Computed values

Calculations on Bi2WO4(TeO3)2 (space group C2/c) (at 300 K) with r²SCAN+rVV10 yield a cubic forces at classical thermal displacements percent of harmonic of 15, a four phonon percent of heat carrying phonons scattering of 9 and a tunnelling percent of conductivity of 20.

Calculations on Al<sub>2</sub>TeSe<sub>2</sub> (space group #109) (at 600 K) with r²SCAN+rVV10 yield a cubic forces at classical thermal displacements percent of harmonic of 25, a four phonon percent of heat carrying phonons scattering of 18 and a tunnelling percent of conductivity of 6.